DFT results

compound  symmetry  functional  remark  result
B19 TiAu  Pmma  LDA  doubtful: the result may owe much to the strain of another method's geometry  net spin moment 0.25 Bohr magnetons per atom
CoPd$_3$  I4/mmm  r2SCAN  -  V/N 14.2 Å^3/atom